We ran GGA-PBEsol on a (2 1 1)-oriented Ga4Te surface in I4/m and found that its workfunction is 4.24 eV.
We ran r²SCAN+D4 on AlSiTe3 in P-31m and found that its heat of formation is -0.33 eV atom⁻¹.
We ran r²SCAN on a (10-12)-oriented PrZnGa surface in P63/mmc and found that its workfunction is 3.21 eV.
When spinel MnFe2O4 in Fd-3m is calculated with derived from displacements and Berry phases for the dielectric response (r²SCAN+U), the average polar-mode frequency ⟨ω⟩ is 316 cm⁻¹.